formula; space group; system; method; result
Y₄AuHg; No. 123; -; r2SCAN meta-GGA; mean atomic volume 27.8 Å3/atom
RbCuMnTe₂; No. 119; ε = +2.4% along [001], all other strain components zero; r2SCAN meta-GGA; net magnetic moment μ 1.00 μ_B/atom